DFT results

Compound, Symmetry, Case, Method, Remark, Result
"one Ta atom on free-standing pristine monolayer h-BN, at 2% biaxial tension", -, as adsorbed, r2SCAN+rVV10, -, Bader charge of Ta 0.53 e; Hirshfeld moment of Ta 2.52 μB; net spin moment 3 μB; shortest Ta-B distance 2.23 Å; shortest Ta-N distance 2.40 Å
α-quartz SiO2, -, "B–Ge defect pair (B_Si–Ge_Si), spin state with total moment 2 μB for defect charge +1 and 1 μB for defect charge 0, metastable form of the defect at charge 0", HSE06, from an extrapolated curve; such values missed their lab check, "relaxation energy (charge +1, from the geometry of charge 0) 0.93 eV; Huang Rhys factor (charge +1, from the geometry of charge 0) 24"
isolated Na adatom on Cl-passivated Si(111) with one Cl per top-layer Si atom, -, -, transition-state theory on HSE06//r2SCAN+rVV10 with r2SCAN+rVV10's prefactor, the same calculation in r2SCAN+rVV10 missed its lab check on barriers; the program warned about an electronic state; may depend on the cell and k-mesh, rate per path of hopping in the easiest direction (25 °C) 7.1e+09 s⁻¹; rate per path of hopping in the easiest direction (100 °C) 2.5e+10 s⁻¹; rate per path of hopping in the easiest direction (250 °C) 1.1e+11 s⁻¹
oxygen interstitial defect in amorphous In-Ga-Zn oxide of metal composition In:Ga:Zn = 1:4:1, -, site-averaged, HSE06, a learned potential made the glass; not checked against measurements; it may sooner change its charge at most sites; a lower hop is often missed, "lowest single-hop barrier (charge 0, the O-O bond passes to another pair of O) 1.41 eV"
single Ir atom adsorbed on clean InP(110), -, surface reactions not excluded, HSE06+D3(BJ)//r2SCAN+rVV10, "the same calculation in r2SCAN+rVV10 missed its lab check; it reacts with the surface, and a lower structure may well be missing", binding energy against the free atom (positive if bound) 5.94 eV
bare (10-10) surface of GaN, -, "ordered monolayer of the phosphonic acid C11H25O3P (R-PO(OH)2 → RPO3H* + H*, R = undecyl, H* on a surface anion), surface density 3.04 molecules per nm², 1 in each cell", rev-vdW-DF2, "this kind of calculation missed its lab check; such changes were mostly too negative; protons moved, so the layer isn't quite the equation's product", "change in work function on coating (the step in the vacuum level, with no band bending) 0.43 eV"
"As dangling bond (backed by one Al, one Ga and one In) with added NH2 near the interface of Al2O3 on As-terminated In0.5Ga0.5As(001)", -, "1.1 Å deep in In0.5Ga0.5As, interface 1, top As-terminated In0.5Ga0.5As(001)/Al2O3 interface", HISS, "one site in one model; the site was built around H, so may be tight; a lower structure may be missing; the passivant also bonds to other atoms; not checked against measurements", binding energy (positive if bound) relative to a free NH2 radical (charge 0 before and after) 2.84 eV; binding energy (positive if bound) relative to a free NH2 radical (Fermi level at the VBM of In0.5Ga0.5As) 2.16 eV; binding energy (positive if bound) relative to a free NH2 radical (Fermi level at mid-gap of In0.5Ga0.5As) 2.58 eV; binding energy (positive if bound) relative to a free NH2 radical (Fermi level at the CBM of In0.5Ga0.5As) 2.77 eV
LaCl3(10-10), -, "reaction La(OCH3)3* → La vacancy + La(OCH3)3(g) at a top La atom (originally bonded to 8 Cl), 1.96 nm² cell", rev-vdW-DF2//r2SCAN+rVV10, not checked against measurements; a state may be metastable, desorption energy of the etch product 4.58 eV
hydroxylated monoclinic HfO2(-111) with terminal and bridging OH densities of 2.3 and 2.3 nm⁻² respectively, -, "band of the C-C stretch of CH3 bonded to C (mixed with the rock of CH3 bonded to C; the higher in wavenumber of 2 such; one mode per cell) at the reacting site after the step O-H* + Ru(EtCp)(dmpd) → O-Ru(EtCp)* + Hdmpd (dmpd = 2,4-dimethylpentadienyl), cell area 1.3 nm²", PBEsol, the product may have lower forms, mean length of the stretching bonds 1.519 Å
P-decorated Σ9 (114)[1-10] symmetric tilt grain boundary in fcc Cu, -, segregant areal density 0.92 nm^-2, r2SCAN, this method missed its lab check; a lower structure may exist, segregation energy from its most stable site in bulk Cu (negative if bound) (most stable site) -0.38 eV
Re, "P63/mmc, hexagonal", "tensile axis ∥ [2-1-10], all other σij = 0", RPBE, "in r2SCAN the structure is unstable, or nearly so, even before it's strained", true tensile stress (at 1% tensile strain) 4.24 GPa; true tensile stress (at 2.5% tensile strain) 9.75 GPa; true tensile stress (at 5% tensile strain) 15.0 GPa; true tensile stress (at 7.5% tensile strain) 17.9 GPa; true tensile stress (at 8.8% tensile strain) 19.1 GPa; true tensile stress (at 9.4% tensile strain) 19.4 GPa
zinc-blende GaP, -, "substitutional Si on the P site, q = 0, S = 1/2, approximate Cs symmetry", DD-PBE0 on HSE06 geometries, probably depends on the cell's size; sensitive to the k-mesh, net spin on all the Ga atoms 0.20 electrons; net spin on all the P atoms 0.63 electrons; net spin on all the Si atoms 0.17 electrons
adsorbate-free Mo(110), -, "band of the bend of NH bonded to C and two Mo (the 2nd highest in wavenumber of 3 such; one mode per cell) at the reacting site after the step aniline → NHPh* + H* (aniline dissociates at a bond to H), cell area 1.1 nm²", PBEsol, not checked against measurements; the product may have lower forms, "infrared intensity (per cell, field normal to the surface) 12 km/mol"
rutile GeO2, "P42/mnm, tetragonal", "substitutional Rh on the Ge site, charge +1, spin 1, about D2h symmetry, nucleus: O with 3 Ge at 1.88 to 1.91 Å, 3.45 Å from the atom with the most spin, mean of 4 alike", PBEsol on HSE06 geometries, -, isotropic ¹⁷O hyperfine coupling a -2.23 MHz; axial ¹⁷O hyperfine coupling b (A∥ = a + 2b) -0.54 MHz; quadrupole coupling eQVzz/h of ¹⁷O 7.79 MHz; net spin on the atom (in its Voronoi cell) 0.010 electrons
Sn in place of one Al atom in the top plane of the Al-terminated NiAl(100) surface, -, -, BEEF-vdW on rescaled rev-vdW-DF2 geometries, the same calculation in rev-vdW-DF2 missed its lab check on pure metals, "segregation energy (from the like site 5.7 Å deep, negative if this site is favored) -2.03 eV"
adsorbate-free Ir(111), -, "band of the antisymmetric C-H stretch of CH3 bonded to Pt (6 modes per cell) at the reacting site after the step Pt(MeCp)Me3 → C9H15Pt* + H* (Pt(MeCp)Me3 dissociates at a C-H bond of the ring's methyl), cell area 1.0 nm²", rev-vdW-DF2, such values missed their lab check in r2SCAN+rVV10; the product may have lower forms, harmonic wavenumber (intensity-weighted mean) 3041 cm-1
NiCl2(10-14), -, "ligand transfer Cl* + Ga(CH3)3 → CH3* + GaCl(CH3)2, which hands CH3 to a top Ni atom (originally bonded to 5 Cl), 1.44 nm² surface cell", HSE06-D3(BJ)//r2SCAN+rVV10, r2SCAN+rVV10 missed its lab check on barriers; a higher saddle may lie on the way; a lower path may exist; the saddle may be that of another motion, activation barrier (from the adsorbed state) 1.22 eV; transition-state energy (relative to the separated reactants) 0.44 eV; reverse barrier (from the adsorbed products) 0.02 eV
Mo3Si, Pm-3n, "Ti on Si's site, rich limits set by the pure elements or spontaneous vacancies, ignoring other compounds", r2SCAN, not checked against measurements, "solution energy (Mo-rich, Ti from bulk Ti) -0.07 eV; solution energy (Si-rich, Ti from bulk Ti) 1.25 eV"
TiN(001)/a-ZrO2/TiN(001) (+5.2 O/nm²), -, O atom (bonded to 1 Ti at 1.87 Å and 2 Zr at 2.12 to 2.22 Å; 2.8 Å from the defect's centre; 1.9 Å into the amorphous ZrO2 from the electrode's outer plane) at F on O's site (1.9 Å into the amorphous ZrO2 from the electrode's outer plane) in a stack, r2SCAN ΔSCF, atoms' shifts narrowly missed their lab check; one small model of the interface; the shift's zero is unsure by a few tenths of an eV, core-level O 1s binding-energy shift (relative to the mean line 3 to 5.5 Å from the metal in the amorphous ZrO2 without the defect) 0.04 eV
α-AlF3(01-12) at its sixfold-coordinated site, -, "reaction Al(THF)* + 3 F* → Al vacancy + AlF3(THF)(g) at a top Al atom (originally bonded to 6 F), 1.92 nm² surface cell", rev-vdW-DF2//r2SCAN+rVV10, not checked against measurements; a state may be metastable, desorption energy of the etch product 4.81 eV
SrF2(111), -, "reaction Sr(OCH3)2* → Sr vacancy + Sr(OCH3)2(g) at a top Sr atom (originally bonded to 7 F), 1.29 nm² surface cell", rev-vdW-DF2//r2SCAN+rVV10, not checked against measurements, desorption energy of the etch product 5.91 eV
tetragonal P42/nmc Hf0.5Zr0.5O2 with Sn substituting 6.25% of the cations, -, "lattice-matched to the polar phase's (111) plane under +2% biaxial strain, own minimum-energy orientation, cation disorder from a single Hf15Zr15Sn2O64 SQS", r2SCAN+rVV10, "the tetragonal cell is distorted, and is tetragonal only on average", volume per cation site 33.96 Å³; mean in-plane stress (positive if tensile) 1.1 GPa
non-crystalline GeS2, -, "reaction S-S + NH3 → S-NH2 + H-S of one molecule with one S-S bond, at one 2.05 Å bond picked for a low transition state and for a low product, with the attacked S bonded to 1 S and 1 Ge, and the leaving S to 1 S and 1 Ge at an angle of 104° to the bond, at the transition state", r2SCAN+rVV10, a learned potential made the glass; other bonds change too, imaginary wavenumber with the rest of the glass held still 80 cm-1; distance from the attacked S to the leaving S 2.04 Å; distance from the attacked S to the molecule's N 2.84 Å; distance from the molecule's N to the transferred H 4.37 Å; distance from the leaving S to the transferred H 1.37 Å
rutile TiO2, "P42/mnm, tetragonal", "substitutional Ni on the Ti site, charge +2, spin 1, about Cs symmetry, nucleus: O with 3 Ti at 1.93 to 2.04 Å, 2.75 Å from the atom with the most spin", r2SCAN on HSE06 geometries, "a lower, rearranged state exists; the ground state is unsure; in a test radical the isotropic part was over 25% off the all-electron value", isotropic ¹⁷O hyperfine coupling a -6.09 MHz; axial ¹⁷O hyperfine coupling b (A∥ = a + 2b) 2.74 MHz
"Σ5 (310) symmetric tilt grain boundary about the [001] axis in L12 Al3Sc, with Ag substituting for Al", -, segregant areal density 1.89 nm^-2, r2SCAN + Landauer transport, this method missed its lab check on pure metals' clean boundaries; may not be converged, specific resistance added to the clean boundary's 0.17 fΩ m²; specific resistance 1.96 fΩ m²; mean electron reflection probability 53.1 %; Landauer conductance per area 0.2709 ×10¹⁵ S/m²
a-GaZnO (Ga:Zn = 1:2), -, "O atom (neighbours Ga at 1.87 Å (which has 4 O), Ga at 1.88 Å (4 O), Ga at 1.91 Å (4 O)), undefected host, quenched structure no. 3, broadening width 1 eV, energies corrected to reproduce the experimental peak in ZnO", LAK with a full core hole on r2SCAN geometries, not checked against measurements; a learned potential made the glass, peak cross-section of the O K-edge absorption (1st of 2 peaks) 1.41 Mb; peak cross-section of the O K-edge absorption (2nd of 2 peaks) 0.32 Mb
non-crystalline In–Ga–Zn oxide with [In]:[Ga]:[Zn] = 2:1:2, -, "Zn atom (bonded to 5 O at 1.91 to 2.22 Å), quenched sample no. 6, free of defects", HSE06 on r2SCAN geometries, such values missed their lab check; a learned potential made the glass, quadrupole coupling C_Q of ⁶⁷Zn 28.7 MHz
amorphous In-Ga-Zn oxide (In:Ga:Zn = 1:1:4), -, metal atom (of those within 4 Å) whose 1s level changes most at an O vacancy (charge +2), r2SCAN, "such values missed their lab check, which had only other elements; a learned potential made the glass; some sites include a lasting rearrangement of the glass", size of the quadrupole coupling C_Q of ¹¹⁵In (mean over 6 sites where that is In) 273 MHz; size of the quadrupole coupling C_Q of ¹¹⁵In (lowest of 6 sites where that is In) 187 MHz; size of the quadrupole coupling C_Q of ¹¹⁵In (highest of 6 sites where that is In) 330 MHz; scatter (1σ) of the size of the quadrupole coupling C_Q of ¹¹⁵In (over 6 sites where that is In) 62 MHz
otherwise H-covered diamond(110) surface, -, "reaction PH2* → PH* + H* (decomposition of an adsorbed fragment; the group's H moves to a surface C atom that is bonded to its site) at two bonded surface atoms (C-PH2 and bare C), 1.07 nm² supercell", r2SCAN+rVV10, -, length of the new H-C bond in the product 1.09 Å
wurtzite BeO, P63mc, Br on O's site, r2SCAN with HSE06 band edges, this method missed its lab check, highest stable charge 1 e; lowest stable charge -1 e
a-InZnO (In:Zn = 1:5), -, "O atom (bonded to 4 Zn; 2.98 Å from the defect) at interstitial H (charge +1; as a hydroxyl; nearest metals Zn at 2.3 Å, Zn at 2.4 Å, Zn at 2.5 Å, Zn at 2.6 Å and Zn at 3.1 Å)", HSE06 on r2SCAN geometries, such values missed their lab check; a learned potential made the glass, quadrupole coupling C_Q of ¹⁷O 2.73 MHz
bare ZnS(110) (zinc-blende phase), -, "etch step CH3Cl(g) → CH3 (on 1 S) + Cl (on 1 Zn) (CH3Cl breaking its C-Cl bond), 1.22 nm² surface cell", transition-state theory on HSE06-D3(BJ)//r2SCAN+rVV10, not checked against measurements, "log10 of the rate of crossing the barrier in s⁻¹ (from the gas at 1 Torr, per free site, 25 °C) -7.7; log10 of the rate of crossing the barrier in s⁻¹ (from the gas at 1 Torr, per free site, 250 °C) -3.6; log10 of the rate of crossing the barrier in s⁻¹ (from the gas at 1 Torr, per free site, 600 °C) -1.2; log10 of the rate constant of crossing the barrier in s⁻¹ (from the adsorbed state, 25 °C) -6.6; log10 of the rate constant of crossing the barrier in s⁻¹ (from the adsorbed state, 250 °C) 1.4; log10 of the rate constant of crossing the barrier in s⁻¹ (from the adsorbed state, 600 °C) 5.6"